Computed values

DFT-r2SCAN gives NaLi2SbCl6 (R3) an average net Bader charge per Na atom of 0.89 e, an average net Bader charge per Li atom of 0.92 e, an average net Bader charge per Sb atom of 1.72 e and an average net Bader charge per Cl atom of -0.74 e. DFT-r2SCAN gives CaScAgSn (F-43m) an average net Bader charge per Ca atom of 1.32 e, an average net Bader charge per Sc atom of 1.45 e, an average net Bader charge per Ag atom of -1.09 e and an average net Bader charge per Sn atom of -1.67 e. DFT-r2SCAN predicts that Sc12Co5Ga (Immm) has an average net Bader charge per Sc atom of 1.18 e, an average net Bader charge per Co atom of -2.33 e and an average net Bader charge per Ga atom of -2.53 e. DFT-r2SCAN gives TaGa (Cmcm) an average net Bader charge per Ta atom of 0.85 e and an average net Bader charge per Ga atom of -0.85 e. DFT-r2SCAN predicts that Ca(AsF6)F (P-1) has an average net Bader charge per Ca atom of 1.73 e, an average net Bader charge per As atom of 3.29 e and an average net Bader charge per F atom of -0.72 e. DFT-r2SCAN gives PrTl3 (Pm-3m) an average net Bader charge per Pr atom of 1.36 e and an average net Bader charge per Tl atom of -0.45 e. r2SCAN+U gives AlW2MoO8 (P2/c) an average net Bader charge per Al atom of 2.60 e, an average net Bader charge per W atom of 2.89 e, an average net Bader charge per Mo atom of 2.05 e and an average net Bader charge per O atom of -1.30 e. DFT-r2SCAN gives Sr2Sn (Fm-3m) an average net Bader charge per Sr atom of 1.31 e and an average net Bader charge per Sn atom of -2.63 e. DFT-r2SCAN predicts that LaAu2Ge (P6_3/mmc) has an average net Bader charge per La atom of 1.72 e, an average net Bader charge per Au atom of -0.83 e and an average net Bader charge per Ge atom of -0.06 e. DFT-r2SCAN gives Sr3CaMg8 (R3m) an average net Bader charge per Sr atom of 1.18 e, an average net Bader charge per Ca atom of 1.25 e and an average net Bader charge per Mg atom of -0.60 e. DFT-r2SCAN predicts that VMn4Co10Ge5 (R-3m) has an average net Bader charge per V atom of 1.06 e, an average net Bader charge per Mn atom of 0.60 e, an average net Bader charge per Co atom of -0.29 e and an average net Bader charge per Ge atom of -0.12 e. r2SCAN+rVV10 predicts that K2SrNpSe4 (P2/m) has an average net Bader charge per K atom of 0.80 e, an average net Bader charge per Sr atom of 1.49 e, an average net Bader charge per Np atom of 1.94 e and an average net Bader charge per Se atom of -1.26 e.